DFT results

Task: estimate the LAK on r2SCAN geometries result for a Zn atom (bonded to 5 O at 1.99 to 2.37 Å) in amorphous InGaZnO4 of low density (5.53 g/cm³) (defect-free, quenched sample 8) (remark: such values missed their lab check; a learned potential made the glass; the sign means little, as η is near 1).
Answer: ⁶⁷Zn quadrupolar coupling constant C_Q -14.9 MHz